Simulation summary

Ba<sub>9</sub>Y<sub>2</sub>Si<sub>6</sub>O<sub>24</sub> (space group R-3) by r²SCAN -> optical dielectric constant 3.26, ionic contribution to the dielectric constant 17.0, index of refraction (n) 1.80, optical birefringence 0.024, R (below E<sub>g</sub>) 0.082, electronic polarizability 66.3 Å³ per formula unit
Ba<sub>2</sub>RhTeO<sub>6</sub> (space group R-3m), conduction-band electrons by HSE06 with spin–orbit coupling -> maximum S²σ/τ at 300 K 14 ×10¹⁰ W/(m K² s), maximum S²σ/τ at 600 K 17 ×10¹⁰ W/(m K² s), maximum S²σ/τ at 900 K 21 ×10¹⁰ W/(m K² s)